Q: What does r2SCAN+rVV10 give for the reaction Ge-H* + ZnEt2 → Ge-ZnEt* + C2H6 (ligand exchange on a hydrogen-ended surface) on Ge(111) terminated by one H atom per outermost Ge atom (1.25 nm² cell)?
A: The Zn–Ge distance for the bond formed in the reaction, in the product is 2.37 Å.